Simulation summary

N on O's site in amorphous InGaZnO4 (cooled at 3 K/ps) by DD-PBE0 (remark: a learned potential made the glass; not checked against measurements, and a related check on crystals missed; a single hole may be bound too weakly) → std. dev. of the charge-state transition level ε(+1/0) over sites 0.30 eV, std. dev. of the charge-state transition level ε(0/-1) over sites 0.34 eV, standard deviation across defect sites of the +1/0 thermodynamic transition level measured from the valence band edge 0.27 eV, standard deviation across defect sites of the 0/-1 thermodynamic transition level measured from the valence band edge 0.36 eV